Calculated properties

[B2GP-PLYP-D3(BJ)//ωB97X-D3(BJ)] gaseous MoCl5(py)⁻, triplet, anion of: pentachloro(pyridine)molybdenum (remark: the singlet is spin-contaminated, so the true gap is probably about twice this): singlet–triplet splitting ΔE_ST (singlet minus triplet, no ZPE) = 0.37 eV
[LAK on r²SCAN geometries] amorphous oxide of In and Ga in the atomic ratio 1:1, O atom (bonded to 2 In and 1 Ga; 2.98 Å from the defect) at interstitial H (charge -1; as H on metal; nearest metals In at 1.8 Å, In at 2.2 Å, In at 2.5 Å, Ga at 3.0 Å and Ga at 3.2 Å) (remark: such values missed their lab check; a learned potential made the glass; usually not the lowest form at this charge): ¹⁷O QCC (C_Q) = 5.44 MHz